Simulation summary

amorphous InGaZnO4, Zn atom (bonded to 5 O; 2.72 Å from the defect) at interstitial H (charge -1; as H on metal; nearest metals Zn at 1.6 Å, Zn at 1.8 Å, Ga at 2.6 Å, Zn at 2.7 Å and In at 3.2 Å) by LAK on r²SCAN geometries (remark: such values missed their lab check; a learned potential made the glass; usually not the lowest form at this charge; the sign means little, as η is near 1) → ⁶⁷Zn NQCC (C_Q) 18.7 MHz